Computed values

polar orthorhombic hafnium oxide [Pca2$_{1}$, orthorhombic], (Zr$_{Hf}$–Zr$_{Hf}$) defect complex, charge -1, spin 1/2, about C1 symmetry, nucleus: Hf with 7 O at 2.05 to 2.21 Å, 3.4 Å from the atom with the most spin
functional: HSE06 hybrid DFT
remark: the electron may be partly the host's own
∫(ρ↑ − ρ↓) dV over the atom's Voronoi cell: 0.028 electrons
d-orbital spin population in the atom's PAW sphere: 0.022 electrons

4H-silicon carbide [P6$_{3}$mc, hexagonal], Re$_{Si}$, 4H polytype, charge 0, spin 1/2, on the hexagonal site of Si, about Cs symmetry, nucleus: Re with 4 C at 2.00 to 2.01 Å, part of the defect and with the most spin
functional: PBEsol on HSE06 geometries
remark: a mean over unlike nuclei or directions
∫(ρ↑ − ρ↓) dV over the atom's Voronoi cell: 0.647 electrons

diamond cubic Si [Fd-3m], interstitial Mg, charge +1, spin 1/2, about Td symmetry, nucleus: Si with 4 Si at 2.36 to 2.43 Å and 1 Mg at 2.78 Å, 2.78 Å from the atom with the most spin, mean of 6 alike
functional: PBEsol on HSE06 geometries
remark: probably depends on the cell's size; sensitive to the k-mesh
∫(ρ↑ − ρ↓) dV over the atom's Voronoi cell: 0.009 electrons